Calculated properties

## rhombohedral MnTi2SnO6 in No. 146
DFT-LDA results
remark: doubtful
mean electron mass: 2.26 electron masses

## monoclinic ordered Hf0.25Ti0.75Si in No. 6, Pm order with 30% unlike pairs
DFT (PBEsol) results
density of states within about 0.4 eV of the Fermi level: 0.377 states/eV per atom

## WC-type NbN in No. 187
DFT (PBEsol) results
lattice constant a: 2.934 Å
lattice constant c: 2.855 Å
density: 8.342 g/cm³
mean distance to the nearest neighbour: 2.215 Å
shortest distance from N to its first shell of neighbours: 2.215 Å
longest distance from N to its first shell of neighbours: 2.215 Å
experiment: a = 2.95, c = 2.772 Å (WC type, N-deficient, NbN0.80-NbN0.90); NbN (cubic, Fm-3m): density = 8.47 g/cm³ (298 K)

## AuCu2Sn3 in Cm, -1.5% biaxial strain in the (001) plane
r2SCAN meta-GGA results
volume: 19.8 Å³ per atom

## rock-salt SrTe in Fm-3m, -2.4% biaxial strain in the (111) plane
r2SCAN meta-GGA results
mean electronic relative permittivity: 5.553
long-wavelength refractive index (mean over directions): 2.357
birefringence (extraordinary less ordinary index): 0.015
experiment: unstrained SrTe (Fm-3m): refractive index = 2.408 (at 589 nm)

## cubic DyPtBi in No. 216, -0.5% biaxial strain in the (001) plane
AM05+U results
remark: doubtful: the cells may be in different spin or electronic states, so their differences needn't come from the stated change
net moment: 1.56 μB per atom

## trigonal GdScF6 in No. 164
DFT (PBE) results
energy of formation: -3.91 eV per atom

## FeSe, sheet
DFT-LDA results
remark: doubtful
work function: 4.34 eV

## thiospinel Co3S4
LAK results
density of states within about 0.4 eV of the Fermi level: 0.630 states/eV per atom

## Ga3O4 in Fd-3m, +0.8% uniaxial strain along [001]
r2SCAN meta-GGA results
density of states within about 0.4 eV of the Fermi level: 0.203 states/eV per atom
energy relative to the unstrained cell: 0.301 meV/atom
uniaxial stress, positive in tension: 1.109 GPa

## cubic Cu2Se in No. 224, at 1.5 GPa
DFT (PBE) results
remark: doubtful
hole mass (harmonic mean over directions): 0.775 m_e
experiment: Cu2Se (α, Fm-3m) at ambient pressure: hole mass = 0.5 m_e

## rhombohedral PbSnSTe in No. 160, +2.4% biaxial strain in the (11-20) plane
DFT (PBE) results
volume: 30.8 Å³ per atom